Calculated properties

Within GGA-PBE, Ti3B8P6 in P-3m1, #164 is found to have a mass per unit volume of 3.59 g/cm3, an energy above the convex hull of competing phases of 147 meV/atom, a cohesive energy of 5.69 eV per atom and a density of states at the Fermi level of 0.46 per eV per atom. Within r²SCAN, GdAl2C2 in P-3m1, #164 is found to have a V/N of 13.0 Å³ per atom.